Calculated properties

[r2SCAN meta-GGA] AlN [P6_3mc, #186], ordered Y-for-Al substitution (1 per 6 Al sites), wurtzite structure, neutral Al5YN6 cell of symmetry P31m, in tension along [0001], other stresses relaxed: shortest Al–N bond length at peak stress among bonds present in the unstrained crystal = 1.87 angstrom, length of the longest original Al–N bond at the stress maximum = 2.26 angstrom, shortest Y–N bond length at peak stress among bonds present in the unstrained crystal = 2.23 angstrom, length of the longest original Y–N bond at the stress maximum = 2.44 angstrom
[PBE0-D3(BJ)] gaseous Al(NH2)2(NMe2): shortest Al-N bond in the coordination sphere of the central atom = 1.771 angstrom, r_max(Al–N), central atom to ligand = 1.775 angstrom, IAO partial charge of the central Al atom = 1.27 e, Bader charge of the central Al atom = 2.45 e
[PBE0-D3(BJ)] gaseous [Al(NH2)3]2: shortest Al-N bond in the coordination sphere of the central atom = 1.790 angstrom, r_max(Al–N), central atom to ligand = 1.950 angstrom, IAO partial charge of the central Al atom = 1.25 e, Bader charge of the central Al atom = 2.49 e, interatomic distance between the two central atoms = 2.824 angstrom